DFT results

hcp Ir [P6_3/mmc] (-1% (0001) biaxial strain) was studied in PET-MAD-S 1.6 (machine-learned potential), where its E_strained − E_unstrained equals 5.077 meV/atom and its direction-averaged in-plane stress σ_ip (positive for tension) equals -5.871 GPa.

Within PBEsol, Al2PBi [P3m1] (+0.8% biaxial strain in the (11-20) plane) is found to have an E_strained − E_unstrained of 1.200 meV/atom and a direction-averaged in-plane stress σ_ip (positive for tension) of 0.906 GPa.

Within SevenNet-l3i5 (machine-learned potential), tetragonal PrBi2O4I [P4/mmm] (under uniaxial strain of +0.5% in the [100] direction) is found to have an E_strained − E_unstrained of 0.163 meV/atom and a longitudinal stress in uniaxial tension (+) or compression (−) of 0.523 GPa.

orthorhombic SiC [Pmm2] (+2.4% biaxial (010) strain at constant perpendicular cell length) was studied in PBE (remark: doubtful), where its E_strained − E_unstrained equals 15.41 meV/atom.

Within PET-MAD-S 1.6 (machine-learned potential), a two-dimensional crystal of SnSb2Te4 (+0.75% equibiaxial in-plane strain) is found to have an E_strained − E_unstrained of 0.640 meV/atom and an avg. in-plane σ_2D (tension > 0) of 0.581 N/m.

MgMnSeTe [Pm] (+2% uniaxial strain along [001], other dimensions held) was studied in PET-OMat-S (machine-learned potential), where its E_strained − E_unstrained equals 2.612 meV/atom and its longitudinal stress in uniaxial tension (+) or compression (−) equals 1.795 GPa.

Within PBE, cubic SrTiO3 [Pm-3m] (under uniaxial strain of +0.5% in the [111] direction) (remark: doubtful: it includes the strain energy of another functional's geometry) is found to have an E_strained − E_unstrained of -1.896 meV/atom.

Pb3Se2Te [C2/m] (+2% biaxial strain in the (001) plane, other dimensions held) was studied in GFN1-xTB (tight binding), where its E_strained − E_unstrained equals 13.92 meV/atom and its direction-averaged in-plane stress σ_ip (positive for tension) equals 3.918 GPa.

Within PET-OMAD-S (machine-learned potential), orthorhombic WTiO4 [Cmmm] (under uniaxial strain of +2.25% in the [001] direction) is found to have an E_strained − E_unstrained of 4.627 meV/atom and a longitudinal stress in uniaxial tension (+) or compression (−) of 6.050 GPa.

Within EAM (force field), tetragonal ordered W0.875Mo0.125 [P-4m2] ([110] axis strained by +3%, remaining dimensions unchanged) is found to have an E_strained − E_unstrained of 20.23 meV/atom and a longitudinal stress in uniaxial tension (+) or compression (−) of 12.88 GPa.

Within r²SCAN, tetragonal ordered Ba0.5Sr0.5TiO3 [P4/mmm] (-1.5% biaxial (110) strain at constant perpendicular cell length) is found to have an E_strained − E_unstrained of 8.671 meV/atom and a direction-averaged in-plane stress σ_ip (positive for tension) of -7.287 GPa.

Within EAM (force field), rhombohedral Co2CuAl2 [R-3m] (-3.6% biaxial (0001) strain at constant perpendicular cell length) is found to have an E_strained − E_unstrained of 25.49 meV/atom and a direction-averaged in-plane stress σ_ip (positive for tension) of -9.648 GPa.

tetragonal ThCr2Si2 [I4/mmm] (+3% (001) biaxial strain) was studied in PET-OMat-S (machine-learned potential), where its E_strained − E_unstrained equals 12.55 meV/atom and its direction-averaged in-plane stress σ_ip (positive for tension) equals 3.901 GPa.

Within PBEsol, orthorhombic MgSiN2 [Pna21] (+3% biaxial strain in the (010) plane, other dimensions held) (remark: doubtful) is found to have an E_strained − E_unstrained of 22.14 meV/atom.

Within PET-OMat-S (machine-learned potential), orthorhombic Ta2NbC3 [Immm] (+5.4% shear, axes [100] and [010]) is found to have an E_strained − E_unstrained of 14.30 meV/atom and a tangential stress of 7.844 GPa.

Within PET-OMat-S (machine-learned potential), tetragonal In2GaAs3 [I-4m2] (-1.6% (001) biaxial strain) is found to have an E_strained − E_unstrained of 3.456 meV/atom and a direction-averaged in-plane stress σ_ip (positive for tension) of -1.269 GPa.